DFT results

Electron self-trapping in Ba$_{3}$S$_{2}$Se$_{5}$Th [Imm2, orthorhombic] was studied in r2SCAN+rVV10, where its polaron binding energy equals 0.76 eV, its E$_{c}$ − E$_{t}$ equals 1.65 eV, its lattice distortion energy equals 0.89 eV and its activation energy for hopping equals 0.43 eV.

Within r2SCAN+rVV10, electron self-trapping in αII-O$_{5}$PV is found to have a polaron binding energy of 0.54 eV, an E$_{c}$ − E$_{t}$ of 1.24 eV, a lattice distortion energy of 0.70 eV and an activation energy for hopping of 0.24 eV.

Within r2SCAN+rVV10, a self-trapped hole (STH) in ordered CdTe$_{0.75}$Se$_{0.25}$ [P$\bar{4}$3m, cubic] (remark: no self-trapped carrier was found) is found to have a polaron binding energy of 0.00 eV.

Electron self-trapping in Ba$_{2}$LaO$_{6}$Ta [C2/m, monoclinic] was studied in DFT-r2SCAN, where its polaron binding energy equals 0.09 eV, its E$_{c}$ − E$_{t}$ equals 0.83 eV and its lattice distortion energy equals 0.74 eV.

Within DFT-r2SCAN, electron self-trapping in hexagonal delafossite CuO$_{2}$Sc (remark: the carrier may be free) is found to have a polaron binding energy of 0.50 eV, an E$_{c}$ − E$_{t}$ of 1.59 eV, a lattice distortion energy of 1.09 eV and an activation energy for hopping of 0.26 eV.

A self-trapped hole in Ga4As3P [P-43m] was studied in DFT-r2SCAN (remark: no self-trapped carrier was found), where its polaron binding energy equals 0.00 eV.

A self-trapped hole in Pb2ZrTiO6 [R3m] was studied in DFT-r2SCAN (remark: no self-trapped carrier was found), where its polaron binding energy equals 0.00 eV.

A self-trapped hole (STH) in O$_{4}$Sr$_{2}$Zr [Pbam, orthorhombic] was studied in DFT-r2SCAN, where its polaron binding energy equals 0.61 eV, its energy level above the valence band maximum equals 1.76 eV, its lattice distortion energy equals 1.15 eV and its activation energy for hopping equals 0.28 eV.